Calculated properties

crystal, symmetry, case, functional, remark, result
NiSi2, Fm-3m, "platinum atoms randomly occupying nickel lattice sites, concentration 9% on the nickel sublattice, 2.9 per 100 sites overall, frozen ions, orientationally averaged", PBEsol + Kubo-Greenwood, the extrapolation to zero broadening is over 20% unsure, residual electrical resistivity 12.7 μΩ·cm; specific residual resistivity of the defects ρ0/c 4.4 μΩ cm per % of sites
Rh, Fm-3m, "zinc atoms randomly occupying rhodium lattice sites, 12.0 defects per 100 lattice sites, static lattice, directionally averaged", r2SCAN + Kubo-Greenwood on PBEsol geometries, -, residual electrical resistivity 37.4 μΩ·cm; specific residual resistivity of the defects ρ0/c 3.1 μΩ cm per % of sites
amorphous phase of Ti45Al30N25, -, "simulated melt quench, clamped nuclei", LDA + Kubo-Greenwood on PBEsol geometries, the same calculation in r2SCAN missed its lab check on glasses; a learned potential made the glass, ρ0 210 μΩ·cm
amorphous Ta60C15N25, -, "melt-quenched, atoms at rest", LDA + Kubo-Greenwood on PBEsol geometries, the same calculation in r2SCAN missed its lab check on glasses; a learned potential made the glass, ρ0 213 μΩ·cm
WC, P-6m2, "fluorine atoms randomly occupying carbon lattice sites, concentration 6% on the carbon sublattice, 2.9 per 100 sites overall, frozen ions, orientationally averaged", PBEsol + Kubo-Greenwood, "over 15% unsure, as the sampled cells differ; the extrapolation to zero broadening is over 20% unsure", residual electrical resistivity 41.1 μΩ·cm; specific residual resistivity of the defects ρ0/c 14 μΩ cm per % of sites
TiSi2, Cmcm, "O atoms dispersed at random in the lattice interstices, 6.1 per 100 lattice sites, begun on the site that a later DFT search found, atoms at rest, averaged over directions", r2SCAN + Kubo-Greenwood on PBEsol geometries, not checked against measurements, residual electrical resistivity 126 μΩ·cm; specific residual resistivity of the defects ρ0/c 21 μΩ cm per % of sites
amorphous Ti36Si24O40, -, "melt-quenched, atoms at rest", LDA + Kubo-Greenwood on PBEsol geometries, "the same calculation in r2SCAN missed its lab check on glasses; the true value may be far higher, owing to localization; glasses richer in Si come out far too low; its elements have begun to separate, so it may depend on the cell's size; a learned potential made the glass", ρ0 351 μΩ·cm
amorphous phase of Ti45Si30O25, -, "simulated melt quench, clamped nuclei", LDA + Kubo-Greenwood on PBEsol geometries, the same calculation in r2SCAN missed its lab check on glasses; a learned potential made the glass, ρ0 232 μΩ·cm